First-principles data

Within r²SCAN+rVV10, Cd-substituted rocksalt MgO (2 Cd_Mg per 16-f.u. cell) (one quasi-random cell, stress-free, space group Fmmm, pseudocubic axes a ≤ b ≤ c) (remark: this method missed its lab check) is found to have a soft-mode frequency (E ∥ a) of 314 1/cm, a frequency of the soft mode polarized along b of 314 1/cm, a soft-mode frequency along the c axis of 303 1/cm, a fraction of the a-axis ionic permittivity due to the soft mode of 0.20, a soft-mode fraction of the ionic dielectric tensor component ε_ion,bb of 0.20 and a relative weight of the soft mode in the phonon part of the permittivity (E ∥ c) of 0.18.
Be-substituted rocksalt MgO (4 Be_Mg per 16-f.u. cell) (one quasi-random cell, (001) film clamped to the lattice of NbN, space group P1, pseudocubic axes a ≤ b) was studied in r²SCAN+rVV10 (remark: this method missed its lab check; the rock-salt cell is far from its ideal form; the film keeps a shear from its dopants' order; r2SCAN+rVV10 missed a lab check of how strain shifts anatase's soft mode), where its soft-mode frequency (E ∥ a) equals 195 1/cm, its frequency of the soft mode polarized along b equals 137 1/cm, its soft-mode frequency along the c axis equals 195 1/cm, its fraction of the a-axis ionic permittivity due to the soft mode equals 0.08, its soft-mode fraction of the ionic dielectric tensor component ε_ion,bb equals 0.39 and its relative weight of the soft mode in the phonon part of the permittivity (E ∥ c) equals 0.05.